[revTPSS] AlZnAgSe3 in #8, Cm order with 57% unlike pairs (remark: doubtful: it includes the strain energy of another functional's geometry): energy relative to the Cm order with 71% unlike pairs = 10.39 meV/atom
[PBEsol0] GaCdAgTe3 in #9 (remark: doubtful: it includes the strain energy of another functional's geometry): energy relative to the Cm order with 71% unlike pairs = -0.749 meV/atom
[rev-vdW-DF2] AlAgMgSe3 in #8, Cm order with 57% unlike pairs (remark: doubtful: it includes the strain energy of another functional's geometry): energy relative to the Cm order with 71% unlike pairs = 60.45 meV/atom
[SOGGA11] CuGeSiP3 in Cm, Cm order with 57% unlike pairs (remark: doubtful: it includes the strain energy of another functional's geometry): energy relative to the Cm order with 71% unlike pairs = 47.04 meV/atom
[TM] AgHgInTe3 in Cm, Cm order with 57% unlike pairs (remark: doubtful: it includes the strain energy of another functional's geometry): energy relative to the Cm order with 71% unlike pairs = 9.164 meV/atom